* cubic In2O3, N_O–Mg_In complex, C1-symmetric defect with net charge +1: PBEsol at r2SCAN's lattice N–O bond length at the defect 1.369 angstrom, mean Mg–O distance (defect Mg to 2 O neighbours) 2.024 angstrom
* reaction Ru(Me-amd)2(CO)2* → Ru(CH3NC(CH3)NCH2)(Me-amd)(CO)2* + H* on Ru(0001) precovered with 1.3 Me-amd per nm², 1.59 nm² cell, Me-amd: N,N'-dimethylacetamidinate: rev-vdW-DF2 (remark: this method missed its lab check on clean surfaces' barriers; the search may have missed a lower arrangement of the layer) energy barrier for the surface reaction from the adsorbed initial state 0.42 eV, transition-state energy relative to the gas-phase reactant -3.83 eV